DFT results

With r2SCAN+rVV10, we obtain for wurtzite GaN alloyed with Sr and Sn at 16.7% and 16.7% of the cation sites, respectively (stress-free, one quasi-random Ga32Sr8Sn8N48 cell) (remark: the gap is narrow, which makes responses unsure) an average Born effective charge of Ga perpendicular to the c axis of 2.73 e, a mean Z*33 of Ga (3 ∥ c) of 2.80 e, an average Born effective charge of Sr perpendicular to the c axis of 2.28 e, a mean Z*33 of Sr (3 ∥ c) of 2.32 e, an average Born effective charge of Sn perpendicular to the c axis of 3.27 e and a mean Z*33 of Sn (3 ∥ c) of 3.43 e.